{"compound": "Li2SnBr6", "space_group": "R-3", "system": "under an applied pressure of 4 GPa", "method": "DD-RSH-CAM", "calculated bandgap [eV]": 4.14}
{"compound": "Mg5Se2Te3", "space_group": "R3m", "method": "HISS", "calculated bandgap [eV]": 3.03}
{"compound": "TaInS2", "space_group": "P-6m2", "system": "-1.2% [0001] uniaxial strain", "method": "DFT (PBEsol)", "calculated bandgap [eV]": 0.00}
{"compound": "InB3P2Sb2", "space_group": "Cmm2", "method": "DFT (PBEsol)", "calculated bandgap [eV]": 0.00}
{"compound": "Sr2PbO4-type Cd2SnO4", "system": "+2.25% [001] uniaxial strain", "method": "evGW@r2SCAN", "calculated bandgap [eV]": 1.91}
{"compound": "YV2Ga2", "space_group": "I4/mmm", "system": "at 10 GPa", "method": "AM05", "calculated bandgap [eV]": 0.00}
{"compound": "ordered GeS0.5Se1.5", "space_group": "P-3m1", "method": "rVV10", "calculated bandgap [eV]": 0.00}
{"compound": "TaWNb2C4", "space_group": "Pmm2", "method": "HSE06 hybrid DFT", "calculated bandgap [eV]": 0.00}
{"compound": "YSc3S4", "space_group": "Pm-3m", "method": "HSE06 hybrid DFT", "calculated bandgap [eV]": 0.00}
{"compound": "Ga3Al4P6As", "space_group": "R3m", "method": "HSEsol+SOC", "calculated bandgap [eV]": 1.65}
{"compound": "Sn3SSe3Te2", "space_group": "P3m1", "method": "rev-vdW-DF2", "calculated bandgap [eV]": 0.00}
{"compound": "ScIn2AlN4", "space_group": "P2/m", "method": "HSE06 hybrid DFT", "calculated bandgap [eV]": 2.15}
{"compound": "LiZnPSe4", "space_group": "I-4", "system": "in the LiZnPS4 lattice", "method": "HSE06 hybrid DFT", "calculated bandgap [eV]": 2.32}
{"compound": "CsK2Br3", "space_group": "Immm", "system": "under an applied pressure of 4 GPa", "method": "evGW@r2SCAN", "calculated bandgap [eV]": 7.99}
{"compound": "rock-salt HfC", "space_group": "Fm-3m", "method": "DFT-LDA", "calculated bandgap [eV]": 0.00}
{"compound": "TaV2C3", "space_group": "P-6m2", "method": "HSE06 hybrid DFT", "calculated bandgap [eV]": 0.00}